Calculated properties

H/Si(001)-(2×1), reaction SiCl2(g) + H* → SiHCl2* (insertion in a surface bond) at a surface Si atom, cell cross-section 2.36 nm² parallel to the surface / r²SCAN+rVV10 (remark: not checked against measurements) / adsorption energy before reaction (negative if bound) -0.63 eV / reaction energy relative to the separated reactants -2.03 eV
amorphous SiO2 slab with 4.1 Si-bound CH3 groups per nm² of surface, etch step (*O)2Si(CH3)2 + H2O(g) → (*O)Si(CH3)2(OH) + *OH (H2O breaking the Si-O back bond), at the Si atom initially bonded to two O (1.64, 1.65 Å) and two C (1.84, 1.85 Å), 1.64 Å bond cleaved, 1.45 nm² surface cell / RPBE//r²SCAN+rVV10 (remark: not checked against measurements; one patch of a glass that a learned potential made; one site of one small amorphous model) / reactant adsorption energy (negative if bound) -0.01 eV / ΔE_rxn (separated reactants → product, best site found) -1.18 eV